DFT (r2SCAN) run on Ca3AsN (#62) finished: static ε_r = 24.6
DFT (r2SCAN) run on Li2CoAl2Si (P-3m1) finished: E_form = -0.18 eV/atom
DFT (r2SCAN) run on CaPt2As2 (#129) finished: volume per atom = 19.3 Å3/atom
r²SCAN+rVV10 run on CaAc2Te7 (Cmcm) finished: E_form = -1.34 eV/atom